{"compound": "HfTaP2", "space_group": "P6_3/mmc, No. 194", "system": "(10-14)-oriented surface", "method": "r2SCAN meta-GGA", "surface energy γ [J/m²]": 1.04}
{"compound": "ordered In0.5Al0.5F2", "space_group": "Pnma, No. 62", "system": "(010)-oriented surface", "method": "r2SCAN meta-GGA", "surface energy γ [J/m²]": 0.14}
{"compound": "PtSbAs", "space_group": "P2_13, No. 198", "system": "(100)-oriented surface", "method": "r2SCAN meta-GGA", "surface energy γ [J/m²]": 0.99}
{"compound": "Nb5SiSb2", "space_group": "Cmcm, No. 63", "method": "r2SCAN+rVV10", "ρ_calc [g/cm³]": 8.29, "energy above the lowest-energy combination of other phases [meV per atom]": 178, "energy of cohesion [eV atom⁻¹]": 5.87, "electronic DOS g(EF) [per eV per atom]": 0.57}
{"compound": "Ti3Mo4C7", "space_group": "P3m1, No. 156", "method": "r2SCAN meta-GGA", "average volume per atom [Å3/atom]": 10.3}
{"compound": "InSbO4", "space_group": "P2_1/c, No. 14", "system": "temperature: 300, bands: hse06, carriers: electrons, doping: 19", "method": "r2SCAN's bands fitted to HSE06's (with spin-orbit coupling)", "band gap used in the calculation (HSE06 with spin-orbit coupling) [eV]": 2.75}
{"compound": "NiCr2O7", "space_group": "P2_1/c, No. 14", "method": "r2SCAN+U", "ρ_calc [g/cm³]": 3.12, "energy above the lowest-energy combination of other phases [meV per atom]": 15}
{"compound": "Ta2Ru4ZnSn", "space_group": "I41/amd", "system": "(102) surface", "method": "r2SCAN meta-GGA", "E_vac − EF [eV]": 4.52}